PBE0-D3(BJ)/SMD//B3LYP-D4 run on aqueous cleavage of the Si-O bond of Si(OH)3-OAl(OH)3⁻ (a cluster model of a silicate of Al) by water (helped by H3PO4), 3 extra explicit H2O, [etchant] = 1 M, associative pathway (remark: this method missed its lab check; the change with temperature is unreliable; the metal has fewer neighbors than in many solids, so may react far more easily than its film; the metal may hold too few waters; forms with a further bridge, which can be much lower, were left out) finished: per-bond log10 TST rate (rate in s⁻¹) for 1 M etchant at T = 80 °C = 2.9, per-bond log10 TST rate (rate in s⁻¹) for 1 M etchant at T = 160 °C = 2.9
PBE0-D3(BJ)/SMD//B3LYP-D4 run on the aqueous cleavage of the Si-Ge bond of SiH(GeH3)2-GeH3 (a cluster model of SiGe) by F⁻ with NH4⁺, 3 further explicit waters, etchant at 1 mol/L, its parts already together, associative path (remark: this method missed its lab check; the change with temperature is unreliable; ωB97M-V's barriers for Ge and SiGe are far above those from measured etch rates) finished: log₁₀(k_TST/s⁻¹) per bond (80 °C, [preassociated etchant] = 1 M) = -4.0
ωB97M-V/C-PCM//B3LYP-D4 run on wet-etch step in which aqueous NH2O⁻ breaks the Ge-Si bond of the SiGe cluster model GeH(SiH3)2-SiH3, with 3 extra water molecules treated explicitly, 1 mol L⁻¹ etchant, direct pathway involving no adduct (remark: this method missed its lab check; the change with temperature is unreliable; ωB97M-V's barriers for Ge and SiGe are far above those from measured etch rates) finished: per-bond log10 TST rate (rate in s⁻¹) for 1 M etchant at T = 80 °C = -6.9
r2SCAN-D4/SMD//B3LYP-D4 run on H3PO4-assisted hydrolysis of the Si–O bond in the SiO2 cluster model Si(OH)3-OSi(OH)F2 in aqueous solution, 3 extra explicit H2O, [etchant] = 1 M, associative pathway (remark: this method missed its lab check) finished: per-bond log10 TST rate (rate in s⁻¹) for 1 M etchant at T = 25 °C = 1.0
DLPNO-CCSD(T)/CBS//B3LYP-D4 plus ωB97M-V/SMD solvation run on Si–H bond cleavage in SiH(SiH3)(OH)-H (Si cluster model) by H2O in aqueous solution, in neat water with 3 additional explicit waters, associative route (remark: this method missed its lab check; the change with temperature is unreliable) finished: base-10 logarithm of the per-bond Eyring rate (s⁻¹) in neat water at 80 °C = -5.5, base-10 logarithm of the per-bond Eyring rate (s⁻¹) in neat water at 160 °C = -3.7
r2SCAN-D4/SMD//B3LYP-D4 run on hydrolysis of SiH(CH3)2-OSiH3 at the Si-O bond by H2O with H3PO4 as helper, in water (cluster model of a silylated oxide or low-k film), 3 extra explicit H2O, [etchant] = 1 M, associative pathway (remark: this method missed its lab check; the change with temperature is unreliable) finished: per-bond log10 TST rate (rate in s⁻¹) for 1 M etchant at T = 80 °C = -2.4, per-bond log10 TST rate (rate in s⁻¹) for 1 M etchant at T = 160 °C = -1.4
ωB97M-V/C-PCM//B3LYP-D4 run on HF2⁻-induced cleavage of the Si-C bond of SiF3-CF3 in water (cluster model of an as-deposited or plasma-treated low-k film), 3 extra explicit H2O, [etchant] = 1 M, associative pathway (remark: this method missed its lab check; the change with temperature is unreliable) finished: per-bond log10 TST rate (rate in s⁻¹) for 1 M etchant at T = 80 °C = -3.0
PBE0-D3(BJ)/SMD//B3LYP-D4 run on H3O⁺-mediated Si–O bond hydrolysis in SiF3–OSiH3 (SiO2 cluster model) in aqueous solution, 2 extra explicit H2O, [etchant] = 1 M, associative pathway (remark: this method missed its lab check; the change with temperature is unreliable; probably too high, as the hydronium must stay beside the bond) finished: per-bond log10 TST rate (rate in s⁻¹) for 1 M etchant at T = 80 °C = 1.5, per-bond log10 TST rate (rate in s⁻¹) for 1 M etchant at T = 160 °C = 1.9
r2SCAN-D4/SMD//B3LYP-D4 run on reaction of neutral HF with SiF3-CH2F in water that breaks the Si-C bond (cluster model of an as-made or post-plasma low-k film), 3 extra explicit H2O, [etchant] = 1 M, associative pathway (remark: this method missed its lab check; the change with temperature is unreliable) finished: per-bond log10 TST rate (rate in s⁻¹) for 1 M etchant at T = 80 °C = -4.7
PBE0-D3(BJ)/SMD//B3LYP-D4 run on OH⁻-induced cleavage of the Si-C bond of SiF3-CH2NH2 in water (cluster model of an as-deposited or plasma-treated low-k film), 3 extra explicit H2O, [etchant] = 1 M, associative pathway (remark: this method missed its lab check; the change with temperature is unreliable) finished: per-bond log10 TST rate (rate in s⁻¹) for 1 M etchant at T = 80 °C = -4.4
ωB97M-V/C-PCM//B3LYP-D4 run on the aqueous cleavage of the Si-O bond of Si(CH3)(OH)2-OSiH3 (a cluster model of a low-k organosilicate) by F⁻, 1 further explicit water, etchant at 1 mol/L, associative path (remark: this method missed its lab check; the change with temperature is unreliable; with so few waters the barrier may be far off) finished: per-bond log10 TST rate (rate in s⁻¹) for 1 M etchant at T = 80 °C = 6.6
PBE0-D3(BJ)/SMD//B3LYP-D4 run on OH⁻-induced Si–N bond scission at the Si(NH2)2-NH unit of the silicon nitride model ring Si(NH2)2NH(SiH2NH)3 in water, 3 extra explicit H2O, [etchant] = 1 M, associative pathway (remark: this method missed its lab check; the change with temperature is unreliable; ωB97M-V's Si-N barriers are far below those from measured etch rates) finished: per-bond log10 TST rate (rate in s⁻¹) for 1 M etchant at T = 80 °C = 0.9
PBE0-D3(BJ)/SMD//B3LYP-D4 run on reaction Si(SiH3)F2-SiH3 + F⁻ (Si-Si cleavage, aqueous, Si cluster model), 4 extra explicit H2O, [etchant] = 1 M, associative pathway (remark: this method missed its lab check; the change with temperature is unreliable) finished: per-bond log10 TST rate (rate in s⁻¹) for 1 M etchant at T = 80 °C = 3.0
r2SCAN-D4/SMD//B3LYP-D4 run on NH2O⁻-induced Si–Si bond breaking in SiH(OSiH3)(SiH3)–SiH3 in water (cluster model for native silicon oxide), 3 extra explicit H2O, [etchant] = 1 M, associative pathway (remark: this method missed its lab check; the change with temperature is unreliable) finished: per-bond log10 TST rate (rate in s⁻¹) for 1 M etchant at T = 80 °C = 4.9
PBE0-D3(BJ)/SMD//B3LYP-D4 run on aqueous-phase scission of the cadmium–selenium bond in Cd(OH)(H2O)2-SeH (a molecular model for CdSe) by HBr, reactants plus 3 explicit H2O, preformed etchant complex conc. 1 M, incoming group attaches to the metal first (remark: this method missed its lab check; the change with temperature is unreliable; the metal has fewer neighbors than in many solids, so may react far more easily than its film; the metal may hold too few waters; ωB97M-V's barriers on metals are below measured ones) finished: log₁₀(k_TST/s⁻¹) per bond (80 °C, [preassociated etchant] = 1 M) = 4.0
PBE0-D3(BJ)/SMD//B3LYP-D4 run on H3O⁺-promoted acid hydrolysis of the Si-Cl bond of the halogen-etched Si model cluster Si(SiH3)3-Cl in water, 2 extra explicit H2O, [etchant] = 1 M, associative pathway (remark: this method missed its lab check; the change with temperature is unreliable; rough, as its top isn't a saddle; probably too high, as the hydronium must stay beside the bond) finished: per-bond log10 TST rate (rate in s⁻¹) for 1 M etchant at T = 80 °C = -1.0, per-bond log10 TST rate (rate in s⁻¹) for 1 M etchant at T = 160 °C = 0.0
r2SCAN-D4/SMD//B3LYP-D4 run on aqueous-phase scission of the germanium–oxygen bond in Ge(OH)-OGeOH (a molecular model for GeO) by HF, 3 extra explicit H2O, [etchant] = 1 M, associative pathway (remark: this method missed its lab check; the change with temperature is unreliable; rough, as its top isn't a saddle) finished: per-bond log10 TST rate (rate in s⁻¹) for 1 M etchant at T = 80 °C = 8.6
LC-ωPBE-D3(BJ)/SMD//B3LYP-D4 run on Si–Sb bond breaking in the Sb-doped Si model cluster SiF3–SbH2 by OH⁻ in water, 3 extra explicit H2O, [etchant] = 1 M, associative pathway (remark: this method missed its lab check; the change with temperature is unreliable) finished: per-bond log10 TST rate (rate in s⁻¹) for 1 M etchant at T = 80 °C = 6.2
PBE0-D3(BJ)/SMD//B3LYP-D4 run on aqueous cleavage of the Si-O bond of Si(OH)3-OAs(OH)2 (a cluster model of arsenic-doped oxide) by water (helped by NH3), 3 extra explicit H2O, [etchant] = 1 M, associative pathway (remark: this method missed its lab check; the change with temperature is unreliable) finished: per-bond log10 TST rate (rate in s⁻¹) for 1 M etchant at T = 80 °C = 3.0
ωB97M-V/C-PCM//B3LYP-D4 run on attack of aqueous HF2⁻, accompanied by NH4⁺, that breaks the Ge–Ge bond of the Ge cluster model Ge(GeH3)3-GeH3, with 3 extra waters treated explicitly, 1 mol L⁻¹ preassembled etchant, direct pathway involving no adduct (remark: this method missed its lab check; the change with temperature is unreliable; ωB97M-V's barriers for Ge and SiGe are far above those from measured etch rates) finished: log₁₀(k_TST/s⁻¹) per bond (80 °C, [preassociated etchant] = 1 M) = -14.7
PBE0-D3(BJ)/SMD//B3LYP-D4 run on aqueous-phase scission of the germanium–silicon bond in Ge(SiH3)(OH)F-SiH3 (a molecular model for SiGe) by HF, 3 extra explicit H2O, [etchant] = 1 M, associative pathway (remark: this method missed its lab check; the change with temperature is unreliable; ωB97M-V's barriers for Ge and SiGe are far above those from measured etch rates) finished: per-bond log10 TST rate (rate in s⁻¹) for 1 M etchant at T = 80 °C = -11.5
ωB97M-V/C-PCM//B3LYP-D4 run on hydrolysis of the Si–Ge bond in the SiGe cluster model SiH2(GeH3)-GeH3 by H2O in aqueous solution, microsolvated by 4 additional waters, in pure water, direct adduct-free channel (remark: this method missed its lab check; the change with temperature is unreliable; ωB97M-V's barriers for Ge and SiGe are far above those from measured etch rates) finished: base-10 logarithm of the per-bond Eyring rate (s⁻¹) in neat water at 80 °C = -8.0, base-10 logarithm of the per-bond Eyring rate (s⁻¹) in neat water at 160 °C = -5.9
ωB97M-V/C-PCM//B3LYP-D4 run on cleavage of the SiF2-Si back bond (the Si-Si bond) by water with NH3 as helper on an edge of a ten-atom Si cluster capped with H, representing a Si(100) face, in aqueous solution, 3 extra explicit H2O, [etchant] = 1 M, associative pathway (remark: this method missed its lab check; the change with temperature is unreliable) finished: per-bond log10 TST rate (rate in s⁻¹) for 1 M etchant at T = 80 °C = 6.2
ωB97M-V/C-PCM//B3LYP-D4 run on aqueous oxidation of the Si-Si bond of SiH(OSiH3)2-SiH3 (a cluster model of silicon's native oxide) by H2O2 with F⁻, 1 mol dm⁻³ preassociated etchant, 3 further water molecules treated explicitly, oxidation in more than one elementary step (remark: this method missed its lab check; the change with temperature is unreliable) finished: log₁₀(k_TST/s⁻¹) per bond (80 °C, [preassociated etchant] = 1 M) = 0.9
PBE0-D3(BJ)/SMD//B3LYP-D4 run on Ge-Ge bond cleavage by F⁻ in the germanium cluster model Ge(GeH3)(OH)F-GeH3 in water, 3 extra explicit H2O, [etchant] = 1 M, associative pathway (remark: this method missed its lab check; the change with temperature is unreliable; ωB97M-V's barriers for Ge and SiGe are far above those from measured etch rates) finished: per-bond log10 TST rate (rate in s⁻¹) for 1 M etchant at T = 80 °C = -8.4
PBE0-D3(BJ)/SMD//B3LYP-D4 run on H3O⁺-mediated V–O bond hydrolysis in VO(OH)2–OVO(OH)2 (V2O5 cluster model) in aqueous solution, hydrolytic pathway, 1 M etchant, 3 added explicit waters (remark: this method missed its lab check; the change with temperature is unreliable; the metal has fewer neighbors than in many solids, so may react far more easily than its film; the metal may hold too few waters; ωB97M-V's barriers on metals are below measured ones; forms with a further bridge, which can be much lower, were left out) finished: per-bond log10 TST rate (rate in s⁻¹) for 1 M etchant at T = 80 °C = -0.4, per-bond log10 TST rate (rate in s⁻¹) for 1 M etchant at T = 160 °C = 0.0
ωB97M-V/C-PCM//B3LYP-D4 run on the aqueous cleavage of the Si-O bond of Si(CH3)(OH)2-OSiH3 (a cluster model of a low-k organosilicate) by HF, 2 further explicit waters, etchant at 1 mol/L, associative path (remark: this method missed its lab check; the change with temperature is unreliable) finished: per-bond log10 TST rate (rate in s⁻¹) for 1 M etchant at T = 80 °C = -0.8
PBE0-D3(BJ)/SMD//B3LYP-D4 run on Ge-Ge bond oxidation by aqueous H2O2 in wet etching of germanium (modeled as a Ge(GeH3)2(OH)-GeH3 cluster), oxidation by a one-step mechanism, 1 mol dm⁻³ etchant, 3 explicit water molecules added (remark: this method missed its lab check; the change with temperature is unreliable; another saddle is lower in this method; ωB97M-V's barriers for Ge and SiGe are far above those from measured etch rates) finished: per-bond log10 TST rate (rate in s⁻¹) for 1 M etchant at T = 80 °C = -9.9
LC-ωPBE-D3(BJ)/SMD//B3LYP-D4 run on aqueous HF/H3O⁺ cleavage of the Ge–Ge bond in Ge(GeH3)2(OH)–GeH3, a cluster model for germanium, extra explicit H2O: 3, etchant: 1 mol/L, preassociated, mechanism: associative (remark: this method missed its lab check; the change with temperature is unreliable; ωB97M-V's barriers for Ge and SiGe are far above those from measured etch rates) finished: log₁₀(k_TST/s⁻¹) per bond (80 °C, [preassociated etchant] = 1 M) = -13.5
LC-ωPBE-D3(BJ)/SMD//B3LYP-D4 run on aqueous-phase scission of the aluminum–nitrogen bond in Al(OH)2(H2O)-NH2 (a molecular model for AlN) by H3PO4, extra explicit waters: 3, etchant: 1 M, path: new group binds to the metal first (remark: this method missed its lab check; the change with temperature is unreliable; the metal has fewer neighbors than in many solids, so may react far more easily than its film; the metal may hold too few waters; ωB97M-V's barriers on metals are below measured ones) finished: per-bond log10 TST rate (rate in s⁻¹) for 1 M etchant at T = 80 °C = 6.4, per-bond log10 TST rate (rate in s⁻¹) for 1 M etchant at T = 160 °C = 7.5
r2SCAN-D4/SMD//B3LYP-D4 run on Si–O bond cleavage in Si(OH)2F-OH via acid hydrolysis with H3O⁺ in water, 3 extra explicit H2O, [etchant] = 1 M, associative pathway (remark: this method missed its lab check; the change with temperature is unreliable; probably too high, as the hydronium must stay beside the bond) finished: per-bond log10 TST rate (rate in s⁻¹) for 1 M etchant at T = 80 °C = 2.3, per-bond log10 TST rate (rate in s⁻¹) for 1 M etchant at T = 160 °C = 2.4
r2SCAN-D4/SMD//B3LYP-D4 run on aqueous-phase scission of the zirconium–oxygen bond in Zr(OH)3-OZr(OH)3 (a molecular model for ZrO2) by H3PO4, extra explicit waters: 3, etchant: 1 M, path: new group binds to the metal first (remark: this method missed its lab check; the change with temperature is unreliable; the metal has fewer neighbors than in many solids, so may react far more easily than its film; the metal may hold too few waters; ωB97M-V's barriers on metals are below measured ones; forms with a further bridge, which can be much lower, were left out) finished: per-bond log10 TST rate (rate in s⁻¹) for 1 M etchant at T = 80 °C = 5.6, per-bond log10 TST rate (rate in s⁻¹) for 1 M etchant at T = 160 °C = 7.0